Computed values

When BeHfSi in #194 is calculated with GGA-PBEsol, the formation energy is -0.70 eV per atom.

When B2 TiZn is calculated with r²SCAN, the formation energy is -0.23 eV per atom.

We ran WC on a 2D sheet of ReSSe and found that its density of states within about 0.2 eV of the Fermi level is 0.699 states/eV per atom.

We ran GGA-PBEsol on La2ScTiO6 in #123 (remark: doubtful) and found that its magnetic moment is 0.00 μB per atom.

We ran r²SCAN on TiTaN2 in #156 and found that its density of states within about 0.2 eV of the Fermi level is 0.685 states/eV per atom and its mean Fermi velocity is 2.803 10⁵ m/s.

When In2Te5 in #87 is calculated with GGA-PBE (remark: doubtful), the electron effective mass is 0.33 electron masses.

We ran GGA-PBEsol on ZrSi2O6 in #21 (-1.5% biaxial strain in the (100) plane) and found that its energy relative to the unstrained cell is 3.669 meV/atom and its mean in-plane stress, positive in tension is -2.082 GPa.

We ran optB88-vdW on PtSeTe in #156 and found that its volume is 24.1 Å³ per atom.